Simulation summary

Q: What does PBEsol give for perovskite SrZrO3 with 1 Ca substituting for Zr and 1 O vacancy per 8 formula units (lowest-energy configuration found, zero stress, space group P1, pseudocubic axes a ≤ b ≤ c, single-domain response at 0 K and constant strain) (remark: not checked against measurements; the cell is polar, so this may be a frozen ferroelectric's response)?
A: The effective k value along a over ±1 MV/cm is 43.4, the electric-field-induced polarisation at 1 MV/cm along the stiffer of the ±a directions is 3.58 μC cm⁻², the energy-storage density W at E = 1 MV/cm (E ∥ a, stiffer sense) is 1.73 J/cm³, the polarization change ΔP along a under 1 MV/cm applied in the dielectrically softer sense is 3.93 μC cm⁻² and the a-axis stored energy density U at 1 MV/cm for the softer polarity is 1.97 J/cm³.

Task: estimate the LDA result for Ruddlesden-Popper Sr4Ti3O10 with 1 Pb for Sr in 2 formula units (stress-free, space group P1, the ideal Ruddlesden-Popper cell's axes a ≤ b, single domain at 0 K and fixed strain) (remark: the same calculation in r2SCAN+rVV10 missed its lab check; the cell is polar, so this may be a frozen ferroelectric's response).
Answer: effective k value along a over ±1 MV/cm 149, electric-field-induced polarisation at 1 MV/cm along the stiffer of the ±a directions 12.84 μC cm⁻², energy-storage density W at E = 1 MV/cm (E ∥ a, stiffer sense) 5.41 J/cm³, polarization change ΔP along a under 1 MV/cm applied in the dielectrically softer sense 13.30 μC cm⁻² and a-axis stored energy density U at 1 MV/cm for the softer polarity 5.62 J/cm³

Task: estimate the r2SCAN+rVV10 with PBEsol's Born charges and ε∞ result for rs-MgO (16-f.u. supercell, 8 Mg replaced with Zn) (1 SQS cell, unstressed, sp. gr. P1, a_pc ≤ b_pc ≤ c_pc, monodomain, 0 K, const. strain) (remark: not checked against measurements; r2SCAN+rVV10 misses the rise in permittivity seen in real (Be,Mg)O films).
Answer: dielectric constant along b between fields of ±1 MV/cm 14.7, induced polarization along b at 1 MV/cm (stiffer sense) 1.21 μC cm⁻², stored energy density at 1 MV/cm along the b axis for the stiffer field polarity 0.60 J/cm³, ΔP_b from 0 to 1 MV/cm (E ∥ b, softer sense) 1.22 μC cm⁻² and stored energy density at 1 MV/cm along the b axis for the softer field polarity 0.60 J/cm³

Task: estimate the LDA result for an anatase TiO2/GeO2 (001) superlattice (period of 5 and 1 cation planes, stress-free, I-4m2, ideal anatase frame with a ≤ b, single domain, 0 K, clamped cell) (remark: the same calculation in r2SCAN+rVV10 missed its lab check).
Answer: cross-plane relative permittivity ε_r between applied fields of ±1 MV/cm 19.8, dielectric polarisation induced along the layer normal by a 1 MV cm⁻¹ field 1.66 μC cm⁻² and energy-storage density W at E = 1 MV/cm (E ⊥ layers) 0.83 J/cm³

Task: estimate the r2SCAN+rVV10 with PBEsol's Born charges and ε∞ result for perovskite SrHfO3 with 1 Zn for Hf and 2 Ta for Hf in 8 formula units (lowest arrangement found, stress-free, space group P-1, pseudocubic axes a ≤ b ≤ c, single domain at 0 K and fixed strain) (remark: not checked against measurements).
Answer: dielectric constant along b between fields of ±1 MV/cm 32.9, induced dipole moment per unit volume along b in a 1 MV/cm field 2.82 μC cm⁻² and W_st (1 MV/cm, E ∥ b) 1.40 J/cm³

Task: estimate the LDA result for Al-substituted perovskite BaTiO3 (1 Al_Ti + 1 H_i per 8 f.u.) (lowest-energy configuration found, zero stress, space group P1, pseudocubic axes a ≤ b ≤ c, single-domain response at 0 K and constant strain) (remark: the same calculation in r2SCAN+rVV10 missed its lab check; the cell is polar, so this may be a frozen ferroelectric's response).
Answer: effective k value along a over ±1 MV/cm 121, electric-field-induced polarisation at 1 MV/cm along the stiffer of the ±a directions 9.74 μC cm⁻², energy-storage density W at E = 1 MV/cm (E ∥ a, stiffer sense) 4.45 J/cm³, polarization change ΔP along a under 1 MV/cm applied in the dielectrically softer sense 11.44 μC cm⁻² and a-axis stored energy density U at 1 MV/cm for the softer polarity 4.43 J/cm³

Task: estimate the PBEsol result for perovskite BaTiO3 with 1 Bi and 1 K co-substituted on the Ba site in 8 formula units (lowest-energy config. found, zero-stress cell, s.g. Cm, pc axes a ≤ b ≤ c, monodomain, const. strain, 0 K) (remark: the same calculation in r2SCAN+rVV10 missed its lab check; functionals give different space groups; the cell is polar, so this may be a frozen ferroelectric's response).
Answer: dielectric constant along b between fields of ±1 MV/cm 142, induced polarization along b at 1 MV/cm (stiffer sense) 11.18 μC cm⁻², stored energy density at 1 MV/cm along the b axis for the stiffer field polarity 4.28 J/cm³, ΔP_b from 0 to 1 MV/cm (E ∥ b, softer sense) 13.82 μC cm⁻² and stored energy density at 1 MV/cm along the b axis for the softer field polarity 4.50 J/cm³

Task: estimate the PBEsol result for perovskite SrHfO3 with 1 La for Sr and 1 Na for Sr in 8 formula units (lowest arrangement found, stress-free, space group Pm, pseudocubic axes a ≤ b ≤ c, single domain at 0 K and fixed strain) (remark: not checked against measurements).
Answer: dielectric constant along b between fields of ±1 MV/cm 30.2, induced polarization along b at 1 MV/cm (stiffer sense) 2.57 μC cm⁻², stored energy density at 1 MV/cm along the b axis for the stiffer field polarity 1.28 J/cm³, ΔP_b from 0 to 1 MV/cm (E ∥ b, softer sense) 2.59 μC cm⁻² and stored energy density at 1 MV/cm along the b axis for the softer field polarity 1.30 J/cm³

Q: What does LDA give for Ruddlesden-Popper Sr4Ti3O10 with 4 Sr replaced by Pb per 2 formula units (lowest-energy arrangement found, stress-free, space group P1, axes of the ideal Ruddlesden-Popper cell with a ≤ b, single domain at 0 K, clamped strain) (remark: the same calculation in r2SCAN+rVV10 missed its lab check; the cell is polar, so this may be a frozen ferroelectric's response)?
A: The effective k value along a over ±1 MV/cm is 117, the electric-field-induced polarisation at 1 MV/cm along the stiffer of the ±a directions is 10.15 μC cm⁻², the energy-storage density W at E = 1 MV/cm (E ∥ a, stiffer sense) is 4.68 J/cm³, the polarization change ΔP along a under 1 MV/cm applied in the dielectrically softer sense is 10.37 μC cm⁻² and the a-axis stored energy density U at 1 MV/cm for the softer polarity is 4.80 J/cm³.

Task: estimate the LDA result for perovskite BaZrO3 with 1 Ba substituting for Zr and 1 O vacancy per 8 formula units (lowest-energy configuration found, zero stress, space group P1, pseudocubic axes a ≤ b ≤ c, single-domain response at 0 K and constant strain) (remark: not checked against measurements; the cell is polar, so this may be a frozen ferroelectric's response).
Answer: effective dielectric constant along the c axis over a ±1 MV/cm field range 42.9, induced polarization at 1 MV/cm in the stiffer direction along the c axis 3.51 μC cm⁻², U_stored (1 MV/cm, E ∥ c, stiffer polarity) 1.75 J/cm³, induced polarization at 1 MV/cm in the softer direction along the c axis 3.92 μC cm⁻² and stored energy density at 1 MV/cm along c (softer field polarity) 2.03 J/cm³

Q: What does r2SCAN+rVV10 with PBEsol's Born charges and ε∞ give for 8-formula-unit perovskite BaTiO3 supercell with 4 K for Ba and 4 Ta for Ti (one SQS, stress-free, space group Cc, pseudocubic axes a ≤ b ≤ c, single domain at 0 K and fixed strain) (remark: this method missed its lab check; seems to include a switch that may be irreversible; the cell is polar, so this may be a frozen ferroelectric's response)?
A: The effective k value along a over ±1 MV/cm is 104, the electric-field-induced polarisation at 1 MV/cm along the stiffer of the ±a directions is 6.55 μC cm⁻², the energy-storage density W at E = 1 MV/cm (E ∥ a, stiffer sense) is 2.96 J/cm³, the polarization change ΔP along a under 1 MV/cm applied in the dielectrically softer sense is 11.71 μC cm⁻² and the a-axis stored energy density U at 1 MV/cm for the softer polarity is 5.34 J/cm³.

Task: estimate the r2SCAN+rVV10 with PBEsol's Born charges and ε∞ result for vanadium- and lithium-doped TiO2 anatase (3 V and 1 Li in place of titanium in 16 formula units) (space group P1, lowest-energy configuration sampled, fully relaxed at zero pressure, a ≤ b in the parent anatase frame, single domain, strain held fixed, 0 K) (remark: this method missed its lab check; the cell is polar, so this may be a frozen ferroelectric's response).
Answer: dielectric constant along b between fields of ±1 MV/cm 61.3, induced polarization along b at 1 MV/cm (stiffer sense) 5.29 μC cm⁻², stored energy density at 1 MV/cm along the b axis for the stiffer field polarity 2.49 J/cm³, ΔP_b from 0 to 1 MV/cm (E ∥ b, softer sense) 5.38 μC cm⁻² and stored energy density at 1 MV/cm along the b axis for the softer field polarity 2.57 J/cm³